DFT results

formula & case & method & remark & result \\
\hline
amorphous In-Ga-Zn oxide (In:Ga:Zn = 2:1:2) & Zn atom (bonded to 4 O at 1.89 to 2.09 Å), defect-free, quenched sample 6 & HSE06 on r2SCAN geometries & such values missed their lab check; a learned potential made the glass & zinc-67 quadrupolar coupling C_Q 21.8 MHz \\
non-crystalline In-Zn oxide of metal composition In:Zn = 1:5 & Zn atom (bonded to 5 O; 3.86 Å from the defect) at an O vacancy holding one H (charge +1; as H on metal; the missing O was bonded to 4 Zn; nearest metals Zn at 1.9 Å, Zn at 2.0 Å, Zn at 2.1 Å, Zn at 2.1 Å and Zn at 3.5 Å) & r²SCAN & such values missed their lab check; a learned potential made the glass & zinc-67 quadrupolar coupling C_Q 10.3 MHz; EFG tensor asymmetry 0.72 \\
amorphous multicomponent oxide with In, Ga and Zn cations in a mole ratio of 2:1:3 & Zn atom (bonded to 5 O; 3.46 Å from the defect) at an O vacancy (charge +2; the missing O was bonded to 2 In and 1 Zn; nearest metals In at 2.3 Å, In at 2.5 Å, Zn at 2.8 Å, Ga at 2.9 Å and Ga at 3.0 Å) & LAK on r2SCAN geometries & such values missed their lab check; a learned potential made the glass & zinc-67 quadrupolar coupling C_Q 17.5 MHz \\
amorphous multicomponent oxide with In, Ga and Zn cations in a mole ratio of 1:1:2 & Zn atom (bonded to 4 O; 3.90 Å from the defect) at an O vacancy with one H 3.1 Å away (charge -1; as H on metal; the missing O was bonded to 1 In, 1 Ga and 2 Zn; the metals nearest to the vacant site are In at 1.7 Å, In at 2.1 Å, Zn at 2.2 Å, Ga at 2.7 Å and Zn at 3.2 Å) & LAK on r2SCAN geometries & such values missed their lab check; a learned potential made the glass; metals trap two of the electrons, and in HSE06 such forms are almost never as stable as charge +1; includes a lasting rearrangement of the glass & zinc-67 quadrupolar coupling C_Q 15.1 MHz \\
non-crystalline Ga-Zn oxide of metal composition Ga:Zn = 5:1 & Zn atom (bonded to 4 O; to 3 O without the defect; 3.96 Å from the defect) at an O vacancy holding two H (charge +2; as one H on metal and a hydroxyl; the missing O was bonded to 3 Ga; nearest metals Ga at 1.6 Å, Ga at 2.6 Å, Ga at 3.0 Å, Ga at 3.3 Å and Ga at 3.3 Å) & r²SCAN & such values missed their lab check; a learned potential made the glass & zinc-67 quadrupolar coupling C_Q -12.9 MHz; EFG tensor asymmetry 0.76 \\
amorphous Ga-Zn oxide (Ga:Zn = 1:5) & Zn atom (bonded to 4 O; 3.64 Å from the defect) at an O vacancy (charge +2; the missing O was bonded to 1 Ga and 2 Zn; nearest metals Zn at 2.0 Å, Zn at 2.7 Å, Ga at 2.7 Å, Zn at 2.8 Å and Zn at 3.0 Å) & r²SCAN & such values missed their lab check; a learned potential made the glass; includes a lasting rearrangement of the glass; the sign means little, as η is near 1 & zinc-67 quadrupolar coupling C_Q -11.6 MHz; EFG tensor asymmetry 0.91 \\
non-crystalline Ga-Zn oxide of metal composition Ga:Zn = 1:2 & Zn atom (bonded to 4 O; 3.97 Å from the defect) at interstitial H (charge -1; as a hydroxyl; nearest metals Zn at 2.4 Å, Zn at 2.5 Å, Ga at 2.6 Å, Zn at 2.7 Å and Ga at 3.2 Å) & r²SCAN & such values missed their lab check; a learned potential made the glass; the structure isn't a minimum in HSE06; metals trap two of the electrons, and in HSE06 such forms are almost never as stable as charge +1; includes a lasting rearrangement of the glass & zinc-67 quadrupolar coupling C_Q 17.2 MHz; EFG tensor asymmetry 0.55 \\
non-crystalline In-Zn oxide of metal composition In:Zn = 1:3 & Zn atom (bonded to 4 O; 2.81 Å from the defect) at an O vacancy (charge +2; the missing O was bonded to 4 Zn; nearest metals Zn at 2.2 Å, Zn at 2.4 Å, Zn at 2.5 Å, Zn at 2.8 Å and Zn at 3.5 Å) & r²SCAN & such values missed their lab check; a learned potential made the glass & zinc-67 quadrupolar coupling C_Q 34.7 MHz; EFG tensor asymmetry 0.53 \\
amorphous Ga-Zn oxide (Ga:Zn = 1:1) & Zn atom (with a share of the trapped electrons; neighbours O at 2.03, 2.08 and 2.09 Å; nearest metal Ga at 2.50 Å; 1.66 Å from the defect) at an O vacancy holding one H (charge -1; as H on metal; the missing O was bonded to 2 Ga and 1 Zn; nearest metals Zn at 1.7 Å, Ga at 1.7 Å, Ga at 2.1 Å, Zn at 3.4 Å and Ga at 3.5 Å) & r²SCAN & such values missed their lab check; a learned potential made the glass; metals trap two of the electrons & zinc-67 quadrupolar coupling C_Q -16.7 MHz; EFG tensor asymmetry 0.42 \\
non-crystalline Ga-Zn oxide of metal composition Ga:Zn = 2:1 & Zn atom (bonded to 4 O at 1.95 to 2.03 Å), sample 7, generated by quenching, no defect introduced & r²SCAN & such values missed their lab check; a learned potential made the glass & zinc-67 quadrupolar coupling C_Q 36.3 MHz; EFG tensor asymmetry 0.41 \\
non-crystalline In-Zn oxide of metal composition In:Zn = 1:2 & Zn atom (bonded to 4 O; 3.51 Å from the defect) at an O vacancy (charge 0; the missing O was bonded to 2 In and 2 Zn; nearest metals Zn at 2.1 Å, Zn at 2.2 Å, In at 2.3 Å, In at 2.6 Å and Zn at 3.3 Å) & HSE06 on r2SCAN geometries & such values missed their lab check; a learned potential made the glass & zinc-67 quadrupolar coupling C_Q -19.3 MHz \\
amorphous multicomponent oxide with In, Ga and Zn cations in a mole ratio of 2:3:1 & Zn atom (bonded to 4 O at 1.89 to 2.34 Å), sample 3, generated by quenching, no defect introduced & r²SCAN & such values missed their lab check; a learned potential made the glass & zinc-67 quadrupolar coupling C_Q 29.2 MHz; EFG tensor asymmetry 0.46 \\
a-InGaZnO₄ & Zn atom (bonded to 4 O; 2.47 Å from the defect) at interstitial H (charge -1; as H on metal; nearest metals Zn at 1.6 Å, In at 1.9 Å, Zn at 2.5 Å, Ga at 3.5 Å and Ga at 3.5 Å) & LAK on r2SCAN geometries & such values missed their lab check; a learned potential made the glass; usually not the lowest form at this charge & zinc-67 quadrupolar coupling C_Q 22.1 MHz \\
amorphous multicomponent oxide with In, Ga and Zn cations in a mole ratio of 1:3:2 & Zn atom (bonded to 4 O; 3.34 Å from the defect) at an O vacancy (charge 0; the missing O was bonded to 2 In and 1 Ga; nearest metals In at 1.3 Å, In at 1.8 Å, Ga at 2.9 Å, Zn at 3.3 Å and Zn at 3.5 Å) & r²SCAN & such values missed their lab check; a learned potential made the glass & zinc-67 quadrupolar coupling C_Q 30.4 MHz; EFG tensor asymmetry 0.55 \\
amorphous multicomponent oxide with In, Ga and Zn cations in a mole ratio of 1:3:6 & Zn atom (bonded to 4 O; 3.88 Å from the defect) at an O vacancy with one H 4.2 Å away (charge -1; as H on metal; the missing O was bonded to 1 Ga and 3 Zn; the metals nearest to the vacant site are Zn at 1.4 Å, Zn at 1.4 Å, Zn at 1.6 Å, Zn at 3.4 Å and Zn at 3.4 Å) & HSE06 on r2SCAN geometries & such values missed their lab check; a learned potential made the glass; metals trap two of the electrons, and in HSE06 such forms are almost never as stable as charge +1 & zinc-67 quadrupolar coupling C_Q 19.4 MHz \\
amorphous multicomponent oxide with In, Ga and Zn cations in a mole ratio of 3:2:1 & Zn atom (bonded to 4 O at 1.88 to 2.08 Å), sample 7, generated by quenching, no defect introduced & HSE06 on r2SCAN geometries & such values missed their lab check; a learned potential made the glass & zinc-67 quadrupolar coupling C_Q -25.4 MHz \\
amorphous In-Zn oxide (In:Zn = 2:1) & Zn atom (bonded to 4 O at 1.89 to 2.02 Å), defect-free, quenched sample 3 & HSE06 on r2SCAN geometries & such values missed their lab check; a learned potential made the glass & zinc-67 quadrupolar coupling C_Q 27.2 MHz \\
non-crystalline In-Zn oxide of metal composition In:Zn = 5:1 & Zn atom (bonded to 5 O at 1.92 to 2.14 Å), sample 7, generated by quenching, no defect introduced & HSE06 on r2SCAN geometries & such values missed their lab check; a learned potential made the glass; the sign means little, as η is near 1 & zinc-67 quadrupolar coupling C_Q -22.9 MHz \\
amorphous multicomponent oxide with In, Ga and Zn cations in a mole ratio of 1:2:1 & Zn atom (bonded to 4 O; 3.35 Å from the defect) at interstitial H (charge -1; as H on metal; nearest metals Ga at 1.6 Å, Ga at 2.7 Å, Ga at 2.9 Å, Zn at 3.2 Å and Zn at 3.4 Å) & LAK on r2SCAN geometries & such values missed their lab check; a learned potential made the glass; usually not the lowest form at this charge & zinc-67 quadrupolar coupling C_Q 28.7 MHz \\
amorphous In-Ga-Zn oxide (In:Ga:Zn = 10:1:1) & Zn atom (bonded to 5 O; to 4 O without the defect; 2.48 Å from the defect) at interstitial H (charge +1; as a hydroxyl; nearest metals Zn at 2.5 Å, In at 2.8 Å, In at 2.9 Å, In at 2.9 Å and In at 3.0 Å) & r²SCAN & such values missed their lab check; a learned potential made the glass & zinc-67 quadrupolar coupling C_Q 16.0 MHz; EFG tensor asymmetry 0.08 \\
amorphous multicomponent oxide with In, Ga and Zn cations in a mole ratio of 1:1:4 & Zn atom (bonded to 4 O at 1.86 to 2.07 Å), sample 6, generated by quenching, no defect introduced & r²SCAN & such values missed their lab check; a learned potential made the glass & zinc-67 quadrupolar coupling C_Q 24.1 MHz; EFG tensor asymmetry 0.80 \\
amorphous In-Ga-Zn oxide (In:Ga:Zn = 5:1:6) & Zn atom (bonded to 5 O at 2.05 to 2.35 Å), defect-free, quenched sample 7 & r²SCAN & such values missed their lab check; a learned potential made the glass & zinc-67 quadrupolar coupling C_Q -6.7 MHz; EFG tensor asymmetry 0.81 \\
amorphous multicomponent oxide with In, Ga and Zn cations in a mole ratio of 4:2:3 & Zn atom (bonded to 4 O; 2.98 Å from the defect) at an O vacancy (charge 0; the missing O was bonded to 1 In, 1 Ga and 1 Zn; nearest metals Ga at 1.7 Å, Zn at 1.9 Å, In at 2.4 Å, Zn at 3.0 Å and Zn at 3.5 Å) & r²SCAN & such values missed their lab check; a learned potential made the glass & zinc-67 quadrupolar coupling C_Q 51.8 MHz; EFG tensor asymmetry 0.33 \\